When a free-standing (001) film of 6 cation layers cut from monoclinic (P21/c) ZrO2 (2×1 cell, bare, doped with 1 Ge for Zr per 54 Å² cell, dopants in the second cation layer) is calculated with PBEsol on r2SCAN+rVV10 geometries (remark: not checked against measurements), the Ge solution energy with rutile GeO2 as reactant and monoclinic ZrO2 as product is 0.313 eV per Ge and the doping-induced shift of the dopant-side vacuum level relative to the far-side vacuum level is 0.12 eV.